Calculations on the trigonal Zr2N(0001) surface (P-3m1) with r²SCAN yield a specific surface energy of 1.92 J m⁻².
Calculations on the (111) surface of V2TcOs (Fm-3m) with r²SCAN yield a specific surface energy of 3.19 J m⁻².
With r2SCAN+rVV10, we obtain for the (001) surface of Nb5Se2 (I4/mmm) a specific surface energy of 0.26 J m⁻².
With r2SCAN+rVV10, we obtain for the tetragonal HgMg3S4(001) surface (I-42m) a specific surface energy of 0.79 J m⁻².